DFT results

Within r2SCAN molecular dynamics, the recoil ejection of SiO(CH3) from the surface of α-cristobalite SiO₂(101) slab with 4.9 OCH₃ per nm² on its surface (recoil: 31.68 eV to whole SiO(CH₃), direction: outward normal, Si-O bonds to surface: 3, depth of group's Si below highest atom: 3.33 Å, cell: 1.63 nm², temperature: 0 K, one trajectory) is found to have a maximum attractive force on the departing SiO(CH₃) of 12.26 eV/Å, an increase in SiO(CH₃) height at maximum force F_max of 1.01 angstrom, an ejection angle from the surface normal as the SiO(CH₃) clears the surface of 16 °, a lateral kinetic energy of SiO(CH₃) as it clears the surface of 0.65 eV, a ro-vibrational KE of SiO(CH₃) upon detachment from the surface of 2.38 eV and a kinetic energy in the slab upon escape of the SiO(CH₃) species of 1.54 eV.